Simulation summary

compound, system, functional, remark, harmonic vibrational frequency [cm⁻¹]
(101)-oriented alpha-cristobalite SiO₂ with 4.9 Q3 Si-OH surface sites per nm², "band of the bend of OH bonded to Si (mixed with the motion of the slab's own bonds; the lower in wavenumber of 2 such; one mode per cell) at the reacting site after the step O-HfCl3* + MeNH2 → O-HfCl2(NHMe)* + HCl (earlier: HfCl4 binds at O-H and loses Cl as HCl), A_cell = 1.6 nm²", GGA-PBEsol, "such values missed their lab check in r2SCAN+rVV10; another conformer than in r2SCAN+rVV10; the product may have lower forms; less sure, as it couples to atoms that were held", 866